Computed values

We ran HSE06 on ZnSeF (space group No. 5) ((001)-plane biaxial strain: +2.4%) and found that its theoretical band gap Eg is 2.72 eV.